First-principles data

formula	space group	case	functional	calculated electronic band gap [eV]	experiment
ideal β-cristobalite GeO2	Fd-3m	+1% biaxial strain in the (110) plane	DFT (PBEsol)	2.2	unstrained GeO2 (rutile, P42/mnm): optical gap 5.35 eV (direct-allowed transition)